DFT results

Pt on Sc's site in ScAl in Pm-3m was studied in optB86b-vdW on r2SCAN geometries (remark: not checked against measurements; may not be converged with the cell's size), where its solution energy (against bulk Pt and bulk Sc) equals -0.65 eV. an extra tin atom in amorphous SiO₂ with an OH content of one group per six Si atoms (net charge +2, Fermi energy at midgap, cell average over ground-state sites) was studied in r2SCAN (remark: not checked against measurements; the glass is a bond-switching model), where its solution energy (against bulk Sn) equals 2.08 eV and its solution energy (against a free Sn atom) equals -1.04 eV. The C–vacancy complex in cubic Au in Fm-3m (C coordination: 5 Au, vacancy E_f included, reference state: C (diamond)) was studied in r2SCAN+rVV10 on rescaled r2SCAN geometries (remark: not checked against measurements), where its solution energy (without zero-point energy) equals 4.72 eV. The point defect Y(Ti) in cubic TiN in Fm-3m (rich limits from the elemental reference phases or the onset of spontaneous vacancy formation, neglecting secondary compound phases) was studied in RPBE on r2SCAN geometries (remark: not checked against measurements), where its solution energy (Ti-rich, Y from bulk Y) equals 0.43 eV and its solution energy (N-rich, Y from bulk Y) equals -1.33 eV. Zn on Ta's site in Ta2N in P-31m was studied in r2SCAN (remark: not checked against measurements), where its solution energy (against bulk Zn and bulk Ta) equals 2.30 eV. Within HSE06 on r2SCAN geometries, a single interstitial Rh atom in a-CaMgSi₂O₆ (net charge +3, Fermi energy at midgap, cell average over ground-state sites) (remark: not checked against measurements; a learned potential made the glass) is found to have a solution energy (against a free Rh atom) of -1.32 eV. Within r2SCAN, an excess Co atom dissolved in OSG (SiCOH) with 1 methyl : 3 Si (charge state q = 0, lowest-energy site per supercell, averaged over supercells) (remark: not checked against measurements; the glass is a bond-switching model) is found to have a solution energy (against bulk Co) of 3.50 eV and a solution energy (against a free Co atom) of -1.13 eV. a single interstitial Co atom in a-MgSiO₃ (net charge +3, Fermi energy at midgap, cell average over ground-state sites) was studied in r2SCAN (remark: not checked against measurements; a learned potential made the glass), where its solution energy (against bulk Co) equals 3.97 eV and its solution energy (against a free Co atom) equals -0.65 eV.